First-principles data

Nb$_{2}$Fe in I4/mcm, tetragonal | PET-OMat-S (machine-learned potential) | formation energy: 0.0 eV atom⁻¹
Pd5SnP in P4/mmm, Ge substituting for Sn, 1 in 4 | r2SCAN+SOC | substitutional energy: 0.7 eV
Mg$_{3}$Sc$_{4}$Rh in P4/mmm, tetragonal, neutral V$_{\mathrm{Sc}}$ defect (12-fold site), simulation box of 32 atoms | r2SCAN+D3(BJ)-ATM | electronic density of states near the Fermi level (within about 0.4 eV): 0.800 states/eV per atom | spin polarization P close to the Fermi level: 5.64 % | largest atomic spin magnetic moment: 0.448 Bohr magnetons
CoCr2Se4 in C2/m, (110) surface, 10.2 Å film | HSE06 | net magnetization: 1.0 μB per atom